EAM (force field) gives W<sub>5</sub>Ta (Cmmm, #65) (at 1.5 GPa) a V/N of 16.0 A^3/atom.
DFT (PBEsol) predicts that VW<sub>2</sub>Ta<sub>3</sub> (P4/mmm, #123) has a resistivity ρ at 300 K of 11.3 μΩ·cm.
DFT (PBEsol) gives AgGa2SbTe2 (I-4m2) (remark: without LO-TO splitting) a highest-frequency Γ mode without LO–TO splitting of 217 1/cm.
hybrid DFT (HSE06) predicts that InAgBr<sub>4</sub> (I-4, #82) (at 3 GPa) has a V/N of 29.8 A^3/atom.
DFT (r2SCAN) predicts that Ag<sub>2</sub>SrS<sub>2</sub> (I4<sub>1</sub>/amd, #141) (+2% uniaxial strain along [110]) has a lowest zone-center optical phonon frequency (negative if imaginary) of 11.66 1/cm.
hybrid DFT (HSE06) predicts that WAu<sub>2</sub>S<sub>4</sub> (I-42m, #121) has a theoretical band gap of 1.28 eV.
HSE12s predicts that TlCaN (P4/nmm, #129) has a theoretical band gap of 0.00 eV.
MACE-MPA-0 (machine-learned potential) gives AlCuTe<sub>2</sub> (R3m, #160) an incompressibility of 47 GPa.
DFT (r2SCAN) predicts that SnAu<sub>2</sub>Ba<sub>2</sub> (Immm, #71) (-1.5% biaxial strain in the (100) plane) has a V/N of 30.0 A^3/atom.
HSE06+D3(BJ) gives Nb<sub>2</sub>Mg<sub>2</sub>IBr<sub>7</sub> (Cm, #8) (remark: doubtful) a theoretical smallest direct gap of 0.504 eV.
DFT-LDA predicts that CaCAs<sub>2</sub> (R-3m, #166) has a hole effective mass (harmonic mean over directions) of 0.147 m_e, an elastic stiffness c11 of 35.06 GPa, an elastic stiffness c12 of 28.74 GPa, an elastic stiffness c13 of 30.35 GPa and an elastic stiffness c33 of 69.29 GPa.
DFT (r2SCAN) predicts that Hg<sub>5</sub>Se<sub>2</sub>Te<sub>3</sub> (R3m, #160) (+1.5% uniaxial strain along [1-100]) (remark: without LO-TO splitting) has a highest-frequency Γ mode without LO–TO splitting of 165 1/cm.